Simulation summary

α-cristobalite SiO2(101) with 4.9 single silanols per nm², band of the scissor of CH2 bonded to C and Mo (one mode per cell) at the reacting site after the step O-MoCl4* + BEt3 → O-MoEtCl3* + BEt2Cl (earlier: MoCl5 binds at O-H and loses Cl as HCl), 1.6 nm² cell by rev-vdW-DF2 (remark: not checked against measurements; the product may have lower forms) => per-cell infrared absorption intensity for light polarized normal to the surface 3.5 km/mol
H/Si(110) (H-capped everywhere but the reacting site), band of the bend of SiH bonded to three Si (8 modes per cell) at the reacting site after the step BCl3(g) → BCl2* + Cl* (at two bonded surface atoms (bare Si and bare Si)), 1.3 nm² per periodic cell by rev-vdW-DF2 (remark: not checked against measurements; the product may have lower forms) => per-cell infrared absorption intensity for light polarized normal to the surface 4.7 km/mol
GaN(101̄0) passivated with one NH₂ group on every outermost Ga and one H atom on every outermost N, band of the antisymmetric N-H stretch of hydrogen-bonded NH2 bonded to Ga (one mode per cell) at the reacting site after the step N-H* + SiMe3(NMe2) → N-SiMe3* + HNMe2, 1.0 nm² per periodic cell by r2SCAN+rVV10 (remark: not checked against measurements; the product may have lower forms) => per-cell infrared absorption intensity for light polarized normal to the surface 3.4 km/mol
amorphous InGaZnO₄ with 6.9 OH/nm², band of the Ga-O stretch of OH bonded to Ga (one mode per cell) at the reacting site before the step O-SiH3* + H2O → O-SiH2(OH)* + H2 (earlier: SiH3(NiPr2) binds at O-H and loses NiPr2 as HNiPr2), 1.2 nm² per periodic cell by PBEsol (remark: not checked against measurements; one small patch, and a learned potential made the glass) => per-cell infrared absorption intensity for light polarized normal to the surface 9.4 km/mol
Mo(110), with half a layer of O in threefold hollows (2×1), band of the antisymmetric C-H stretch of CH3 bonded to N (3 modes per cell) at the reacting site after the step SiMe3(NMe2) → SiMe3* + NMe2*, 1.1 nm² cell by PBEsol (remark: not checked against measurements; the product may have lower forms) => per-cell infrared absorption intensity for light polarized normal to the surface 6.9 km/mol
β-phase Si₃N₄ (0001) surface with areal densities of 6.0 OH/nm² and 6.0 NH/nm², band of the bend of NH bonded to two Si (mixed with the torsion of OH bonded to Si; the lower in wavenumber of 2 such; 2 modes per cell) at the reacting site before the step O-H* + HfCl4 → O-HfCl3* + HCl, 1.5 nm² per periodic cell by r2SCAN+rVV10 (remark: not checked against measurements) => per-cell infrared absorption intensity for light polarized normal to the surface 5.4 km/mol
OH-terminated 4H-SiC(0001) (one OH per surface Si atom), band of the Si-O stretch of OH bonded to Si (the lower in wavenumber of 2 such; 3 modes per cell) at the reacting site after the step O-H* + Hf(NMe2)4 → O-Hf(NMe2)3* + HNMe2, 1.0 nm² per periodic cell by rev-vdW-DF2 (remark: not checked against measurements; an idealized termination; the product may have lower forms) => per-cell infrared absorption intensity for light polarized normal to the surface 44 km/mol
hydroxylated monoclinic HfO2(-111), with 2.3 terminal OH and 2.3 bridging OH per nm², band of the skeletal bend at C bonded to Mo and O (mixed with the skeletal bend at Mo bonded to five C and O; skeletal bend at O bonded to C and Hf; the highest in wavenumber of 4 such; 2 modes per cell) at the reacting site after the step Mo(CO)6 → Mo(CO)5* + CO, 1.3 nm² cell by r2SCAN+rVV10 (remark: not checked against measurements; the product may have lower forms) => per-cell infrared absorption intensity for light polarized normal to the surface 0.8 km/mol